Computed values

Li2MgSiSe4 [I-4]; r2SCAN, averaged at 300 K, over all directions; direction-averaged hole mass 1.85 m0
trigonal CaMgS2 (calcium magnesium sulfide) [P3m1]; r2SCAN+rVV10, without spin-orbit coupling, averaged at 300 K, over all directions; direction-averaged hole mass 2.43 m0
HgCl2 [P42/mnm]; r2SCAN+rVV10, averaged at 300 K; direction-averaged hole mass 0.96 m0
rhombohedral Rh2Ge3Te3 [R-3]; r2SCAN+rVV10, without spin-orbit coupling, averaged at 300 K, over all directions; direction-averaged hole mass 0.19 m0
CsAg2VO4 [I-42m]; r2SCAN+rVV10, without spin-orbit coupling, averaged at 300 K, over all directions; direction-averaged hole mass 1.49 m0
trigonal CuMg30GaV16O72 [P3]; r2SCAN, without spin-orbit coupling, averaged at 300 K, over all directions (remark: or more); direction-averaged hole mass 50.00 m0
monoclinic TlGa2(BO3)3 [C2/c]; r2SCAN+rVV10, averaged at 300 K; direction-averaged hole mass 3.47 m0
trigonal GdCu18In9Ga8O36 [P-3m1]; r2SCAN, without spin-orbit coupling, averaged at 300 K, over all directions; direction-averaged hole mass 4.87 m0
Mg2ZnO3 [C2/m]; r2SCAN, averaged at 300 K, over all directions; direction-averaged hole mass 1.74 m0
rock salt CsF [Fm-3m]; r2SCAN+rVV10, without spin-orbit coupling, averaged at 300 K, over all directions; direction-averaged hole mass 1.94 m0
orthorhombic CsPrTeBr2 [Pnma]; r2SCAN+rVV10, without spin-orbit coupling, averaged at 300 K, over all directions; direction-averaged hole mass 1.61 m0
cubic SrLaAlGeO6 [F-43m]; r2SCAN, averaged at 300 K, over all directions; direction-averaged hole mass 1.71 m0
w-BN; r2SCAN, averaged at 300 K, over all directions; direction-averaged hole mass 0.92 m0
trigonal ordered Ge0.5Si0.5O2 [P3121]; r2SCAN+rVV10, averaged at 300 K; direction-averaged hole mass 8.66 m0
orthorhombic GaSbO4 [P21212]; r2SCAN+rVV10, averaged at 300 K; direction-averaged hole mass 6.61 m0
monoclinic AgBeAlTe3 (silver beryllium aluminum telluride) [P21]; r2SCAN+rVV10, without spin-orbit coupling, averaged at 300 K, over all directions; direction-averaged hole mass 0.68 m0
Ag4SnGe3P4H12I8Br4 [P1]; a calculation of effective masses (r2SCAN on HSE06's structure, without spin-orbit coupling); direction-averaged hole mass 0.54 m0; effective hole mass m_h* along the direction of smallest mass 0.34 m0; effective hole mass m_h* along the direction of largest mass 1.26 m0; hole density-of-states effective mass 0.56 m0; separation ΔE between the top valence band and the next lower band at the hole band edge 0.52 eV; minimum energy spacing between the highest and second-highest valence bands near the band edge 0.42 eV
orpiment (As2S3); r2SCAN, without spin-orbit coupling, averaged at 300 K, over all directions; direction-averaged hole mass 0.90 m0
CaMg2Mn2(CN2)5 [C2/m]; r2SCAN+rVV10, without spin-orbit coupling, averaged at 300 K, over all directions; direction-averaged hole mass 1.45 m0
orthorhombic InGa2AlO6 (indium gallium aluminum oxide) [Pna21]; r2SCAN+rVV10, averaged at 300 K; direction-averaged hole mass 15.32 m0
monoclinic CsKAgNbS4 [C2/c]; r2SCAN+rVV10, without spin-orbit coupling, averaged at 300 K, over all directions; direction-averaged hole mass 1.97 m0
orthorhombic Li2SnTeO6 [Pnn2]; r2SCAN+rVV10, averaged at 300 K; direction-averaged hole mass 2.79 m0
rhombohedral Li6MgTe4 (lithium magnesium telluride) [R-3m]; r2SCAN+rVV10, without spin-orbit coupling, averaged at 300 K, over all directions; direction-averaged hole mass 0.67 m0
orthorhombic SbO(AsO4) [P212121]; r2SCAN, without spin-orbit coupling, averaged at 300 K, over all directions; direction-averaged hole mass 7.52 m0